| compound | symmetry | case | functional | result | measured |
|---|---|---|---|---|---|
| zinc phosphide (Zn3P2) | Pn-3m, No. 224 | - | PBE+rVV10L | energy of formation 0.01 eV/atom | Zn3P2 (tetragonal, P42/nmc): formation enthalpy = -39.5 kcal/mol, or -0.343 eV/atom (298 K, from red phosphorus) |
| mercury sulfide (HgS) | P63mc, No. 186 | +2.25% equibiaxial strain in (0001), other strain components zero | PET-MAD-S 1.6 (machine-learned potential) | energy relative to the unstrained cell 9.549 meV/atom; mean in-plane stress, positive in tension 2.494 GPa | - |
| ordered Ta0.5Nb0.5As0.5P0.5 | Imm2, No. 44 | sheared by +2.25% between the [001] and [010] axes | PET-OMat-S (machine-learned potential) | energy relative to the unstrained cell 2.948 meV/atom; shear stress 2.467 GPa | - |
| WMo2 | Fmmm | +2% uniaxial strain along [010], other dimensions held | PBE | density of states within about 0.2 eV of the Fermi level 0.587 states/eV per atom; energy relative to the unstrained cell 7.783 meV/atom; uniaxial stress, positive in tension 8.070 GPa | - |